Calculated properties

Ba2Mg3Si4 [C2/m] by r2SCAN (remark: may be too low, without LO-TO splitting) => phonon cutoff frequency 398 cm⁻¹